1. Zr6ON3 in #146: hybrid DFT (HSE06) (remark: doubtful: it includes the strain energy of another functional's geometry) energy of mixing from Zr3O2 and Zr3N2 in the R-3c structure -15.42 meV/atom